Calculated properties

crystal & system & method & remark & adsorption energy of the reacted state relative to the gas-phase molecule (negative if exothermic) [eV] \\
\hline
Sn(iPr)(NMe2)3 adsorbed on α-cristobalite SiO2(101) with 4.9 single silanols per nm² & coverage 0.61 per nm², reacted: SnC9H27N3 (with H2 from the surface, on O) & ωB97M-V//r2SCAN+rVV10 & the same calculation in r2SCAN+rVV10 missed its lab check; other products may be lower & -1.94 \\